First-principles data

Compound, System, Method, Remark, 2D density of Ga(film)···O(electrode) close contacts [per nm²], min. contact length (film Ga to electrode O) [angstrom], Mean contact distance d(Ga_film–O_electrode) [angstrom], 2D density of Ga(film)···V(electrode) close contacts [per nm²], Smallest interatomic separation between film-side Ga and electrode-side V [angstrom], Average Ga(film)–V(electrode) bond length [angstrom]
a shorted capacitor of wurtzite GaN (0001) between VO2-ended SrVO3(001) electrodes, "8 cation planes thick, cubic perovskite SrVO3 strained to fit the film, abrupt single-domain model, at the interface that the polarization points toward", r²SCAN+rVV10, not checked against measurements; an electrode reconstructed, 9.1, 1.96, 1.96, 20.5, 2.47, 3.00